First-principles data

Pt2CuAl [I4/mmm], (112) surface by r2SCAN meta-GGA -> adsorption energy of whole CO2 in r2SCAN -0.40 eV
monoclinic Pd₁₆B₃ [C2/c], (310) slab by r2SCAN meta-GGA -> adsorption energy of whole CO2 in r2SCAN -0.38 eV